DFT results

neodymium cuprate in I4/mmm, keeping the Dy₂CuO₄ lattice by DFT (PBEsol) -> ⟨dNN⟩ 2.114 Å, average of the 4 shortest interatomic distances from the Nd site 2.262 Å
CuAgCo₄ in Amm2 by EAM (force field) -> incompressibility 146 GPa
HgMg₃Se₂Te₂ in Amm2 by PET-OMat-S (machine-learned potential) -> min. optical phonon freq. at Γ (imag. as negative) 20.91 cm^-1
KSbI₄ in C2/m, +0.75% isotropic strain within the (100) plane by evGW0@r2SCAN -> calculated band-gap energy 2.8 eV
NiRu₃WSi₅ in P4mm by DFT (r2SCAN) -> crystallographic density Dx 9.179 g/cm³, ⟨dNN⟩ 2.507 Å, cell parameter a 2.936 Å, length of lattice vector c 14.40 Å, average of the 14 shortest interatomic distances from the Ni site 2.620 Å
diniobium nitride in P4₂/mnm by RPA@r2SCAN -> formation energy -0.9 eV per atom [expt.: Nb2N (phase not stated): formation enthalpy -248.6 kJ/mol (298 K)]
TaMoSi2C4 in P3m1, P3m1 order with 40% unlike pairs by PET-MAD-S 1.6 (machine-learned potential) -> average volume per atom 12 Å³/atom
NiW₃Ti₂ in C2 by MACE-MPA-0 (machine-learned potential) (remark: doubtful: the cell is unstable against strain in DFT) -> incompressibility 226 GPa
Cd₃SbCl₃ in Pm3̄m by DFT (r2SCAN) -> formation energy -0.8 eV per atom
HfWCSi in R3m, at 10 GPa by DFT (PBEsol) -> average volume per atom 13 Å³/atom
Ni₂PtCoSi₄ in Amm2, Amm2 ordered phase, 60% dissimilar pairs by DFT (LDA) (remark: doubtful: it includes the strain energy of another functional's geometry) -> total energy minus that of the I4mm configuration in which 100% of pairs are unlike 0.542 meV per atom
CuPtWTi in Pm by DFT (LDA) (remark: doubtful: it includes the strain energy of another functional's geometry) -> formation energy -0.2 eV per atom